DFT results

When HfZr3N4 (space group Pm-3m) is calculated with rev-vdW-DF2 (remark: doubtful: it includes the strain energy of another functional's geometry), the excess enthalpy over a mechanical mixture of Fm-3m HfN and Fm-3m ZrN is 1.832 meV per atom.
When tetragonal ZrHfN2 (space group No. 123) is calculated with DFT (PBE) (remark: doubtful: it includes the strain energy of another functional's geometry), the excess enthalpy over a mechanical mixture of Fm-3m HfN and Fm-3m ZrN is -0.328 meV per atom.